DFT results

In substituting for Pb (5-fold site) in Pb2SO5 [C2/m] (25% In) was studied in LDA, where its calculated occupied-unoccupied gap equals 0.000 eV.